Q: What does DFT-r2SCAN give for VO₂F (Cc)?
A: The maximum thickness-extensional electromechanical coupling k_t² is 50.1 %, the highest longitudinal piezoelectric charge constant is 45.9 pC/N, the piezoelectric coefficient e_33 along the direction of its maximum is 2.15 C/m2, the maximum piezoelectric voltage constant g_33 is 295.7 mV m/N, the hydrostatic piezoelectric charge coefficient is 27.7 pC/N and the maximum shear-mode piezoelectric charge coefficient is 76.5 pC/N.

Task: estimate the DFT-r2SCAN result for chlorosodalite (Na₄Al₃Si₃O₁₂Cl).
Answer: maximum thickness-extensional electromechanical coupling k_t² 1.7 %, highest longitudinal piezoelectric charge constant 3.9 pC/N, piezoelectric coefficient e_33 along the direction of its maximum 0.28 C/m2, highest e31,f of a substrate-clamped film 0.24 C/m2, maximum piezoelectric voltage constant g_33 89.4 mV m/N and (e31,f²/ε)_max 1.4 GPa

Task: estimate the r2SCAN+rVV10 result for CsKTeS2 (Cmc21).
Answer: maximum thickness-extensional electromechanical coupling k_t² 6.8 %, highest longitudinal piezoelectric charge constant 13.9 pC/N, piezoelectric coefficient e_33 along the direction of its maximum 0.42 C/m2, highest e31,f of a substrate-clamped film 0.26 C/m2, maximum piezoelectric voltage constant g_33 164.6 mV m/N and (e31,f²/ε)_max 1.1 GPa

Q: What does DFT-r2SCAN give for LaBO₃ (R3m)?
A: The maximum thickness-extensional electromechanical coupling k_t² is 21.6 %, the highest longitudinal piezoelectric charge constant is 18.1 pC/N, the piezoelectric coefficient e_33 along the direction of its maximum is 1.84 C/m2, the maximum piezoelectric voltage constant g_33 is 122.4 mV m/N, the hydrostatic piezoelectric charge coefficient is 19.4 pC/N and the maximum shear-mode piezoelectric charge coefficient is 32.7 pC/N.

Q: What does r2SCAN+rVV10 give for Li2MgBr4 (I-42m)?
A: The maximum thickness-extensional electromechanical coupling k_t² is 3.6 %, the highest longitudinal piezoelectric charge constant is 10.3 pC/N, the piezoelectric coefficient e_33 along the direction of its maximum is 0.20 C/m2, the highest e31,f of a substrate-clamped film is 0.20 C/m2, the maximum piezoelectric voltage constant g_33 is 244.7 mV m/N and the (e31,f²/ε)_max is 0.9 GPa.

Task: estimate the DFT-r2SCAN result for Ba₂NdGaO₅ (P2₁).
Answer: maximum thickness-extensional electromechanical coupling k_t² 3.2 %, highest longitudinal piezoelectric charge constant 11.6 pC/N, piezoelectric coefficient e_33 along the direction of its maximum 0.92 C/m2, highest e31,f of a substrate-clamped film 1.42 C/m2, maximum piezoelectric voltage constant g_33 58.6 mV m/N and (e31,f²/ε)_max 7.1 GPa

Task: estimate the DFT-r2SCAN result for Li₂CaGeO₄ (I-42m).
Answer: maximum thickness-extensional electromechanical coupling k_t² 7.8 %, highest longitudinal piezoelectric charge constant 11.4 pC/N, piezoelectric coefficient e_33 along the direction of its maximum 1.08 C/m2, highest e31,f of a substrate-clamped film 1.76 C/m2, maximum piezoelectric voltage constant g_33 109.3 mV m/N and (e31,f²/ε)_max 29.3 GPa

Task: estimate the DFT-r2SCAN result for PbBi₂O₃(TeO₃) (Cmc2₁).
Answer: maximum thickness-extensional electromechanical coupling k_t² 3.4 %, highest longitudinal piezoelectric charge constant 30.5 pC/N, piezoelectric coefficient e_33 along the direction of its maximum 1.10 C/m2, highest e31,f of a substrate-clamped film 2.29 C/m2, maximum piezoelectric voltage constant g_33 67.0 mV m/N and (e31,f²/ε)_max 12.4 GPa